Simulation summary

With r2SCAN+rVV10, we obtain for ZrO2 with the monoclinic P21/c structure and 6.25% cationic substitution by Ce (lattice-matched to the polar phase's (001) plane under -3% biaxial strain, own minimum-energy orientation, cation disorder from a single Zr30Ce2O64 SQS) (remark: the monoclinic phase is strongly distorted) a mean Bader net atomic charge on cerium of 2.40 e, a mean Bader net atomic charge on zirconium of 2.68 e and a mean Bader net atomic charge on oxygen of -1.33 e.
Calculations on cerium-doped Hf0.5Zr0.5O2, antipolar orthorhombic phase (Pbca), dopant concentration 6.25% of cation sites (lattice-matched to the polar phase's (001) plane under -1% biaxial strain, own minimum-energy orientation, cation disorder from a single Hf15Zr15Ce2O64 SQS) with r2SCAN+rVV10 yield a mean Bader net atomic charge on cerium of 2.41 e, a mean Bader net atomic charge on hafnium of 2.73 e, a mean Bader net atomic charge on zirconium of 2.69 e and a mean Bader net atomic charge on oxygen of -1.34 e.
Calculations on Ce-substituted ZrO2 with the tetragonal P42/nmc structure and an Ce cation fraction of 12.5% (lattice-matched to the polar phase's (111) plane under 0% biaxial strain, own minimum-energy orientation, cation disorder from a single Zr28Ce4O64 SQS) with r2SCAN+rVV10 yield a mean Bader net atomic charge on cerium of 2.41 e, a mean Bader net atomic charge on zirconium of 2.70 e and a mean Bader net atomic charge on oxygen of -1.33 e.
Calculations on monoclinic HfO2 of space group P21/c with a cation-site Ce fraction of 6.25%, dopants filling adjacent cation planes in sequence normal to the polar phase's b axis (variable-cell relaxation to zero stress, Hf30Ce2O64 supercell) with r2SCAN+rVV10 yield a mean Bader net atomic charge on cerium of 2.41 e, a mean Bader net atomic charge on hafnium of 2.72 e and a mean Bader net atomic charge on oxygen of -1.35 e.